1. single Ni adatom on 3% biaxially tensile-strained Pt(111): GGA-PBEsol shortest distance to an Pt atom at the transition state of the lowest-barrier hop 2.32 Å, adatom height at the transition state of the easiest hop, relative to the clean surface's outermost atom 1.59 Å, q_Bader at the saddle point of the easiest hop 0.34 e, magnitude of the adatom's Hirshfeld spin moment at the transition state of the lowest-barrier hop 0.73 μB